When the reaction O-H* + SiH3(NMe2) → O-SiH3* + HNMe2 (first ligand exchange) on α-cristobalite SiO2(101) slab with 4.9 single Si–OH groups per square nanometer of surface (simulation box cross-sectional area: 1.63 nm2) is calculated with r2SCAN+rVV10, the position of the slab's highest filled level on the vacuum scale prior to the reaction step is -8.31 eV, the vacuum-aligned lowest empty level of the slab before the surface reaction is -1.59 eV and the change in outward dipole moment per cell from the initial surface to the transition state is 0.67 e Å.
We ran RPBE at r2SCAN's lattice on a defect pair of a carbon dopant on an oxygen site and interstitial hydrogen in sapphire (aluminum(III) oxide) (charge +3, C1 symmetry, local vibrational mode: the highest of 4, mainly a stretch of C-H) and found that its vibrational frequency in the harmonic approximation is 3223 1/cm.
When the reaction HCl(g) → Cl(surface) + 1/2 H2(g) on Mo(110)-(2×1)-O (0.5 ML, threefold hollow sites) after adsorption of 14.3 Cl atoms/nm² (periodic surface cell, 1.12 nm² in area) is calculated with r2SCAN+rVV10 (remark: this method missed its lab check; a rebuilt layer, which a real surface needn't reach), the mean ΔE_rxn from zero up to this coverage is -0.65 eV.
We ran HSE06 ΔSCF on r2SCAN geometries on a defect pair of a nitrogen substitutional and interstitial oxygen in diamond-cubic germanium (at the measured lattice, charge +1, atom: O with 2 Ge at 1.76 to 1.82 Å, part of the defect) (remark: such values missed their lab check; one k-point can split like atoms by about 0.3 eV) and found that its O 1s core-level binding energy shift relative to interstitial O in charge state 0 is 0.47 eV.
We ran RPBE on r2SCAN geometries on Ni impurity in Ta (elemental tantalum) in #229 (remark: the same calculation in r2SCAN missed its lab check) and found that its equilibrium interstitial diffusion activation energy Q, measured from its lowest-energy site is 2.50 eV.
When an F atom (bonded to C; one of 6 alike) of intact adsorbed hexafluorobutadiene on bare Pnma-NiSi(010) (shortest cell edge along b) (coverage 0.89 × 10¹⁴ cm⁻²) is calculated with r2SCAN on r2SCAN+rVV10 geometries (remark: the thin slab distorts; the surface is metastable, as it has a lower form; at best metastable, as a reacted form is lower), the Bader atomic charge q(F) in the electronic ground state is -0.67 e, the F Bader charge (core-hole state, incl. hole charge) is 0.03 e, the Bader electrons gained by the adsorbate upon core-hole creation (overestimates the charge transfer) is 0.42 and the range of initial-state F 1s core-level shifts among like atoms (max − min) is 0.69 eV.
When (La, Sc) co-substituted perovskite CaTiO3 (2 La on Ca sites and 2 Sc on Ti sites per 8 formula units) (single stress-free SQS cell, P1, axes a_pc ≤ b_pc ≤ c_pc) is calculated with PBEsol (remark: the same calculation in r2SCAN+rVV10 missed its lab check; the perovskite cell's tilts and polarity may come from its cation order; functionals disagree on how polar it is; the cell is polar, so this may be a frozen ferroelectric's response), the soft-mode frequency along the a axis is 65 1/cm, the soft-mode frequency (E ∥ b) is 94 1/cm, the frequency of the c-polarised soft phonon is 123 1/cm, the relative contribution of the soft mode to the lattice dielectric constant along a is 0.61, the Δε_soft/ε_ion along b is 0.22 and the soft-mode fraction of the ionic dielectric constant along c is 0.07.
When Bi on Zr's site in monoclinic ZrO2 in P21/c (charge -1, atom: Zr with 7 O at 2.00 to 2.27 Å, 4.0 Å from the defect) is calculated with HSE06 ΔSCF on r2SCAN geometries (remark: such values missed their lab check, which had only other elements), the Zr 3d core-level shift relative to the perfect crystal is -0.30 eV.
When RuCl(CO)2* → Ru(CO)2* + Cl* on the Al-terminated RuAl(100) surface is calculated with rev-vdW-DF2 (remark: this method missed its lab check), the reaction barrier measured from the adsorbed reactant is 0.20 eV.
When the gas-phase dissociative ionization e⁻ + AsMe2(NHMe) → AsMe2 + NHMe⁺ (rearranged) + 2 e⁻ is calculated with B2GP-PLYP-D3(BJ)//ωB97X-D3(BJ) (remark: not checked against measurements), the thermochemical threshold at 0 K is 8.60 eV.
When O vacancy in the vicinity of the a-InGaZnO4/a-SiO2 interface (model no. 2) (1.2 Å into the amorphous InGaZnO4 from interface 1, total charge +2, reaction: H in the O vacancy + H on a nearby anion → the vacancy + H2) is calculated with r2SCAN (remark: one path at one site in one model; the reactants have a lower arrangement; not checked against measurements), the activation energy of the forward reaction is 0.93 eV and the reaction energy is 0.76 eV.
When the gas-phase reaction AlMe2(OiPr) → AlHMe2 + Me2CO is calculated with ωB97M-V//PBE0-D3(BJ) (remark: not checked against measurements; the saddle lies below the separated products), the enthalpy of activation at 298 K (one step) is 133.3 kJ/mol, the one-step activation free energy at 298 K and 1 bar is 137 kJ/mol, the one-step activation free energy at 500 K and 1 bar is 137 kJ/mol and the one-step activation free energy at 700 K and 1 bar is 137 kJ/mol.
When a 4-atom Fe cluster on bare TiN(111), ending in Ti (lowest form found, unreacted with the surface) is calculated with PBEsol (remark: the same calculation in r2SCAN+rVV10 missed its lab check; the slab's magnetism may be an artefact; its magnetic state differs between methods), the cluster binding energy per atom vs. separated adatoms on the surface (positive = bound) is 0.35 eV, the detachment energy of one atom to an isolated adatom is 0.51 eV, the E_f/atom, referenced to the bulk metal is 0.62 eV, the average energy per atom needed to remove all atoms of the cluster from the surface to vacuum as free atoms is 5.04 eV and the energy to split into supported clusters of 2 and 2 atoms is 0.67 eV.
We ran PBEsol + Boltzmann transport with a constant relaxation time on ThCr2Si2-type SrCo2Si2 (geometry optimized at the r²SCAN level) (remark: the same calculation in r2SCAN missed its lab check on Hall coefficients for a constant mean free path; the mean Hall coefficient's sign depends on the scattering that is assumed) and found that its normal Hall coefficient at 295 K (low field along a, negative for n-type conduction) is 4.11 ×10⁻¹⁰ m³/C, its ordinary Hall resistivity per unit field ρ_H/B at 295 K for weak B along c (negative for electron-like conduction) is -2.28 ×10⁻¹⁰ m³/C and its low-field ordinary Hall constant at 295 K, averaged over field directions (positive if hole-like) is 1.98 ×10⁻¹⁰ m³/C.
We ran B2GP-PLYP-D3(BJ)//ωB97X-D3(BJ) on the gas-phase ion-pair formation e⁻ + InCl(NMe2)2 → In(NMe2)2⁺ + Cl⁻ + e⁻ (remark: not checked against measurements; a ground state's spin is unsure) and found that its thermochemical threshold at 0 K is 6.80 eV.
We ran r2SCAN on an O atom (bonded to 1 In and 3 Zn; 2.43 Å from the defect) at an O vacancy holding one H (charge +1; as H on metal; the missing O was bonded to 3 In; nearest metals In at 2.0 Å, In at 2.5 Å, Zn at 2.8 Å, In at 2.9 Å and In at 3.3 Å) in a-In–Ga–Zn–O with cation ratio In:Ga:Zn = 4:2:3 (remark: not checked against measurements; a learned potential made the glass; without the cell's charged background, about 0.2 eV higher per unit of positive charge; with the core hole its sign may differ) and found that its initial-state O 1s core-level shift (CLS) from the mean O binding energy in the defect-free film is 0.40 eV and its initial-state contribution to the O 1s binding energy shift, referenced to the same atom with no defect present is -0.12 eV.
We ran r2SCAN-D4//ωB97X-D3(BJ) on the gas-phase dissociative ionization e⁻ + SnMe3(Me-amd) → SnMe3 + Me-amd⁺ (rearranged) + 2 e⁻ (Me-amd: N,N'-dimethylacetamidinato) (remark: not checked against measurements) and found that its thermochemical threshold at 0 K is 11.13 eV.
When HCl on amorphous Si2N2O with NH2, OH and NH surface densities of 1.7, 3.4 and 3.4 nm⁻² (intact molecule, surface coverage 0.85 nm^-2) is calculated with HSE06-D3//r2SCAN+rVV10 (remark: not checked against measurements; one small patch, and a learned potential made the glass; the surface is metastable, as it has a lower form; at best metastable, as a reacted form is lower in r2SCAN+rVV10), the E_slab+ads − E_slab − E_ads,free is -0.61 eV.
We ran scalar-relativistic MP2 on a free pair of neutral rhodium and gold atoms (lowest state identified, spin-unrestricted SCF) (remark: unlike r2SCAN's) and found that its net number of unpaired electrons at 1.5 Å is 0.00 and its net number of unpaired electrons at 1.6 Å is 0.00.
When Mo(CO)6 on hydroxyl-covered rutile SnO2 (110) with μ1-OH and bridging OH densities of 4.7 and 4.7 nm⁻², respectively (intact molecule, surface coverage 0.78 nm^-2) is calculated with HSE06-D3//r2SCAN+rVV10 (remark: not checked against measurements; depends on the slab's thickness), the E_slab+ads − E_slab − E_ads,free is -0.54 eV.
We ran CCSD(T)//ωB97X-D3(BJ) on the gas-phase dissociative ionization e⁻ + SeO2Cl → SeOCl + O⁺ + 2 e⁻ (remark: not checked against measurements) and found that its thermochemical threshold at 0 K is 15.94 eV.
When a single Rh adatom at an Al-substituted B-type step of Rh(111), with every second edge atom replaced by Al is calculated with r2SCAN+rVV10 (remark: this method missed its lab check on barriers; the adatom is metastable, as it's lower once it enters or rearranges the surface; the slab's magnetism may be an artefact; the added element's arrangement is assumed), the terrace migration energy for hopping, upper terrace is 0.178 eV, the activation energy for adatom hopping along the foot of the step is 0.621 eV, the barrier for adatom descent by rolling over the step edge, from the upper-edge site is 0.820 eV, the Ehrlich–Schwoebel barrier for hopping (step-descent saddle energy minus terrace saddle energy) is 0.406 eV, the step-down diffusion barrier via atomic exchange, relative to the upper-edge site is 0.128 eV and the E_ES (exchange), descent saddle relative to terrace saddle is -0.286 eV.
When an unsupported (112) nanosheet comprising 8 cationic layers of t-HfO2 (P42/nmc) (top and bottom surfaces each with 1 NH3 added per 36 Å², Miller indices of the 3.6 × 3.6 × 5.2 Å cell) is calculated with LDA on r2SCAN+rVV10 geometries (remark: not checked against measurements; it may have no barrier to the lower form; sensitive to the arrangement of H; only metastable), the vacuum-level difference ΔE_vac between the two sides (absolute value) is 0.02 eV.
We ran r2SCAN on an In atom (bonded to 5 O; 3.59 Å from the defect) at interstitial H (charge -1; as a hydroxyl; nearest metals Zn at 2.4 Å, Zn at 2.5 Å, Zn at 2.7 Å, In at 3.2 Å and Ga at 3.3 Å) in low-density a-InGaZnO4 (ρ = 5.53 g/cm³) (remark: such values missed their lab check, which had only other elements; a learned potential made the glass; it may ionize in a larger cell; metals trap two of the electrons, and in HSE06 such forms are almost never as stable as charge +1; includes a lasting rearrangement of the glass) and found that its indium-115 quadrupolar coupling C_Q is 198 MHz and its EFG tensor asymmetry is 0.25.
When a single Pd atom on unsupported pristine trigonal-prismatic (1H) monolayer MoS2 at 6% equibiaxial tensile strain (at its adsorption site) is calculated with r2SCAN+rVV10, the electrons lost by Pd according to Bader charge analysis is 0.23 e, the m_Hirshfeld(Pd) is 0.00 μ_B, the total spin moment of the cell is 0 μ_B, the minimum Pd–S distance is 2.35 angstrom and the minimum Pd–Mo distance is 2.68 angstrom.
When the electron-induced cleavage of a free NbF4(NCO) molecule into neutral NbF4, the NCO⁺ fragment ion and 2 outgoing electrons is calculated with B2GP-PLYP-D3(BJ)//ωB97X-D3(BJ) (remark: not checked against measurements), the thermochemical threshold at 0 K is 15.72 eV.
When the gas-phase reaction In(CH2tBu)Cl2 → InCl2 + CH2tBu is calculated with ωB97M-V//PBE0-D3(BJ) (remark: not checked against measurements), the ΔH_diss(298 K) of the bond is 262.3 kJ/mol, the Δ_rG (298 K, 1 bar) is 205 kJ/mol, the Δ_rG (500 K, 1 bar) is 163 kJ/mol and the Δ_rG (700 K, 1 bar) is 121 kJ/mol.
When the gas-phase reaction SiI3OC(CH3)(CHC(CH3)(O)) → CH3CCC(CH3)O + SiI3OH is calculated with transition-state theory on ωB97M-V//PBE0-D3(BJ) with Lindemann falloff (remark: this method missed its lab check on main-group rates), the log₁₀ of the unimolecular rate constant k_uni (s⁻¹) at 300 °C in 100 Pa of N2 is -13.6.
We ran LAK on La replacing Si in the Ru(0001) / a-SiO2 / Ru(0001) stack with 1.1 O atoms per nm² in excess (in amorphous SiO2, 4.5 Å from the outermost electrode layer at interface 1, site with 4 O nearest neighbours, areal density 10.5×10¹³ cm⁻²) (remark: one site in one model; the defect moves or rebonds away from this site; includes another atom's leaving its site) and found that its formal charge state of the defect at the electrode's E_F is -1 e, its Bader electron transfer from the defect to the electrode is -0.63 and its q_B(La), the net Bader charge is 2.20 e.
We ran optB88-vdW//rev-vdW-DF2 on PtI4 in Pbca (remark: not checked against measurements) and found that its harmonic-phonon reaction free energy for formation from solid Pt and I2 gas (200 °C, 1 bar) is -0.177 eV atom⁻¹, its harmonic-phonon reaction free energy for formation from solid Pt and I2 gas (300 °C, 1 bar) is -0.114 eV atom⁻¹ and its harmonic-phonon reaction free energy for formation from solid Pt and I2 gas (400 °C, 1 bar) is -0.052 eV atom⁻¹.
When a Zn atom (bonded to 4 O; 2.32 Å from the defect) at interstitial H (charge -1; as H on metal; nearest metals Ga at 1.5 Å, Zn at 2.2 Å, Zn at 2.3 Å, Zn at 2.9 Å and Zn at 3.4 Å) in a-Ga-Zn-O (cation ratio Ga:Zn = 1:2) is calculated with HSE06 on r2SCAN geometries (remark: such values missed their lab check; a learned potential made the glass; usually not the lowest form at this charge; the sign means little, as η is near 1), the ⁶⁷Zn C_Q is 21.5 MHz.
We ran CCSD(T)//PBE0-D3(BJ) on the gas-phase reaction ZrF4 + H2S → ZrF3(SH) + HF (remark: not checked against measurements; the saddle lies below the separated products; the barrier from the reactants' complex may be much higher) and found that its one-step barrier height in enthalpy at 298 K with respect to the free reactants is 55.4 kJ/mol.